First-principles data

N_{i}–H_{i} in wurtzite GaN (charge +1, spin 1/2, about C1 symmetry, nucleus: N with 1 N at 1.34 Å and 2 Ga at 1.91 to 1.92 Å, part of the defect and with the most spin) was studied in hybrid DFT (HSE06), where its isotropic ¹⁴N hyperfine coupling a equals 29.3 MHz, its axial ¹⁴N hyperfine coupling b (A∥ = a + 2b) equals 34.6 MHz, its quadrupole coupling eQVzz/h of ¹⁴N equals -3.68 MHz, its field-gradient asymmetry η equals 0.35, its net spin on the atom (in its Voronoi cell) equals 0.651 electrons and its net s spin on the atom (in its PAW sphere) equals 0.018 electrons.
Within r2SCAN on HSE06 geometries, Al on Si's site next to a vacancy of N in beta-Si3N4 (P63/m) (charge +1, spin 1/2, on the N site with 3 Si at a mean 1.73 Å, about Cs symmetry, nucleus: N with 3 Si at 1.69 to 1.76 Å, 1.69 Å from the atom with the most spin, mean of 2 alike, the higher in isotropic coupling's size of 2 such) (remark: this charge is never the stable one; in a test radical the isotropic part was over 25% off the all-electron value) is found to have an isotropic ¹⁴N hyperfine coupling a of 7.05 MHz and an axial ¹⁴N hyperfine coupling b (A∥ = a + 2b) of 1.76 MHz.
Within r2SCAN on HSE06 geometries, the point defect N_{i} in w-AlN (charge +1, spin 1, about Cs symmetry, nucleus: N with 1 N at 1.27 Å and 2 Al at 1.90 to 1.92 Å, part of the defect and with the most spin, mean of 2 alike) (remark: in a test radical the isotropic part was over 25% off the all-electron value) is found to have an isotropic ¹⁴N hyperfine coupling a of 21.0 MHz and an axial ¹⁴N hyperfine coupling b (A∥ = a + 2b) of 12.7 MHz.
Within r2SCAN on HSE06 geometries, Sb on Si's site in Si2N2O (Cmc21) (charge 0, spin 1/2, about C1 symmetry, nucleus: N with 2 Si at 1.69 Å and 1 Sb at 2.02 Å, 2.02 Å from the atom with the most spin) (remark: in a test radical the isotropic part was over 25% off the all-electron value) is found to have an isotropic ¹⁴N hyperfine coupling a of 57.3 MHz and an axial ¹⁴N hyperfine coupling b (A∥ = a + 2b) of 11.9 MHz.